Simulation summary

Q: What does DFT (r2SCAN) give for Ta3MoSi2 (Fmm2)?
A: The a-axis length is 5.045 Å, the b-axis lattice constant is 8.609 Å, the lattice constant c is 8.655 Å, the ρ is 12.28 g cm⁻³ and the average nearest-neighbor distance is 2.580 Å.

Task: estimate the AM05 result for Ag3HfBr7 (Cm) (remark: doubtful: it includes the strain energy of another functional's geometry).
Answer: E_form -0.8 eV/atom